First-principles data

monoclinic HfO2 (P21/c), S on O's site, on the O site with 3 Hf neighbours at a mean 2.08 Å, net spin 0 μB at charge +6 and 1 μB at charge +5, in a metastable form at charge +5 by DD-r²SCAN (remark: it has rearranged away from the named sites; the same atoms are lower as another defect; one charge is never the lowest (negative U); an unsure charge correction; the carrier changes its orbital on the way; the host also self-traps holes; such barriers missed their lab check, and real ones can be far lower) → classical capture barrier from the configuration-coordinate curves (hole capture at charge +5) 0.03 eV, Marcus capture barrier (hole capture at charge +5) 0.11 eV